First-principles data

Q: What does HISS give for cubic ZnBe₃Te₄ [P-43m, cubic]?
A: The theoretical HISS band gap is 2.98 eV and the theoretical excess of the smallest direct bandgap over the fundamental bandgap at the HISS level is 0.00 eV.

Q: What does HISS give for cubic ordered Mg₀.₇₅Zn₀.₂₅Te [P-43m, cubic]?
A: The theoretical HISS band gap is 3.11 eV and the theoretical excess of the smallest direct bandgap over the fundamental bandgap at the HISS level is 0.00 eV.